DFT results

RPBE//rev-vdW-DF2 run on elementary step HCHO* → CH₂* + O* at the Ni/Si-terminated (111) surface of NiSi finished: activation barrier relative to the adsorbed reactant = 0.86 eV, transition-state energy relative to the gas-phase reactant = -0.75 eV
r2SCAN run on NiAl (Pm-3m), free-standing 1.07 nm thick (111) film, 13 atomic layers, both faces Al-terminated, with 7.1 H atoms/nm² adsorbed in an ordered layer on the top face finished: geometry-optimised interlayer separation (layers 1 and 2 from the top) = 0.645 Å, geometry-optimised interlayer separation (layers 2 and 3 from the top) = 0.903 Å, geometry-optimised interlayer separation (layers 3 and 4 from the top) = 0.816 Å
HSE06 run on near-interfacial V_O in model 2 of an amorphous SiO₂/InGaZnO₄ bilayer, both layers amorphous, 1.3 Å into the amorphous InGaZnO4 from interface 2, total charge +2, reaction: H in the O vacancy + H on a nearby anion → the vacancy + H2 (remark: one path at one site in one model; the reactants have a lower arrangement; not checked against measurements) finished: activation energy of the forward reaction = 0.37 eV, ΔE_rxn = 0.18 eV
r2SCAN run on low-density amorphous InGaZnO₄ (5.24 g/cm³), O atom (bonded to 2 Ga and 2 Zn; 3.66 Å from the defect) at interstitial H (charge -1; as a hydroxyl; nearest metals Ga at 2.5 Å, Zn at 2.5 Å, In at 2.7 Å, Zn at 3.0 Å and In at 3.1 Å) (remark: not checked against measurements; a learned potential made the glass; it may ionize in a larger cell; metals trap two of the electrons, and in HSE06 such forms are almost never as stable as charge +1; includes a lasting rearrangement of the glass; without the cell's charged background, about 0.2 eV higher per unit of positive charge; with the core hole its sign may differ) finished: initial-state oxygen 1s core-electron binding energy minus its mean value in the film without defects = -0.13 eV, initial-state ΔBE(O 1s) vs. the same atom without the defect = 0.24 eV
r2SCAN run on zirconium disilicide (ZrSi₂) (Cmcm), V_Zr–H complex, H adjacent to 1 Si and 1 Zr (remark: rough, from a coarse k-mesh) finished: trace of the relaxation volume tensor = -4.4 Å3
r²SCAN-D4//ωB97X-D3(BJ) run on gaseous ScCl2(OEt), name: dichloro(ethoxo)scandium (remark: not checked against measurements) finished: vertical IP = 9.87 eV, adiabatic ionisation energy = 9.50 eV, E(neutral) − E(anion) with both at the neutral equilibrium geometry = 1.02 eV, EA (adiabatic) = 1.25 eV, vertical electron detachment energy of the anion = 1.47 eV
ωB97M(2)//PBE0-D3(BJ) run on gas-phase reaction Hf(NMe2)3(OMe) → HfH(NMe2)3 + HCHO (remark: not checked against measurements; the saddle lies below the separated products) finished: enthalpy of activation, ΔH‡, at T = 298 K for one step = 235.4 kJ/mol
ωB97M-V//ωB97X-D3(BJ) run on gaseous C2H3O (SMILES [CH]1CO1) (remark: not checked against measurements) finished: EA (adiabatic) = 0.50 eV
r2SCAN run on La3PbC (Pm-3m), r2SCAN structure finished: ρ₀ × λ, isotropic constant electron mean free path = 24.9 ×10⁻¹⁶ Ω m²
LC-ωPBE-D3(BJ)/SMD//B3LYP-D4 with no outer waters run on solution equilibrium Br^- + [Al(H₂O)₆]^3+ <=> [AlBr(H₂O)₅]^2+ + H₂O with water as the solvent (remark: the same calculation in ωB97M-V/SMD missed its lab check; the method's mean absolute error on like measurements is 8.8 log units) finished: log10 of the association constant at 25 °C = 3.4
B2GP-PLYP-D3(BJ)//ωB97X-D3(BJ) run on gas-phase dissociation CuF(dmap) → Cu(dmap) + F, dmap: 1-dimethylamino-2-propoxo (remark: not checked against measurements) finished: bond dissociation energy D_0 = 3.93 eV
r²SCAN+rVV10 run on antiparallel bilayer of InSe in AbbA AccA stacking, bottom-up stacking notation, uppercase anions (remark: not checked against measurements) finished: energy relative to AbbA BaaB stacking = 84.45 meV per unit cell, vdW gap d_vdW (atomic plane to atomic plane) = 3.878 Å